Task: estimate the PBEsol result for Al2TaNbO8 in Cm (+3% uniaxial strain along [100]).
Answer: strain energy E_s 5.507 meV per atom and uniaxial stress (tension positive) 4.991 GPa

Q: What does PET-OMat-S (machine-learned potential) give for a sheet of WTiSe3Te (+0.75% biaxial strain in its plane)?
A: The strain energy E_s is 1.113 meV per atom and the avg. in-plane σ_2D (tension > 0) is 0.692 N/m.

Task: estimate the rigid-ion Morse (force field) result for Ge3SiO8 in R-3 (+2.4% biaxial strain in the (0001) plane).
Answer: strain energy E_s 15.00 meV per atom and mean in-plane stress (negative in compression) 11.09 GPa

Q: What does vdW-DF give for AgIO4 in No. 121 (-1% biaxial strain in the (001) plane)?
A: The strain energy E_s is 0.612 meV per atom and the mean in-plane stress (negative in compression) is -0.596 GPa.

Task: estimate the PET-OMat-S (machine-learned potential) result for Co2GePd2Si in No. 156 (-2.25% uniaxial strain along [0001]) (remark: doubtful: it relaxed to a cell whose proportions differ from the given one's by over 8%).
Answer: strain energy E_s 0.617 meV per atom and uniaxial stress (tension positive) -0.465 GPa

Q: What does PBE give for Al2AsSb in No. 160 (+2% uniaxial strain along [11-20])?
A: The strain energy E_s is 2.738 meV per atom and the uniaxial stress (tension positive) is 1.642 GPa.

Q: What does MACE-MPA-0 (machine-learned potential) give for TaRu in P4/mmm (+1% biaxial strain in the (001) plane)?
A: The strain energy E_s is 3.291 meV per atom and the mean in-plane stress (negative in compression) is 3.111 GPa.

Task: estimate the rev-vdW-DF2 result for As2Ge2Te5 in No. 164 (+1.5% uniaxial strain along [11-20], other dimensions held).
Answer: strain energy E_s 1.768 meV per atom and uniaxial stress (tension positive) 1.380 GPa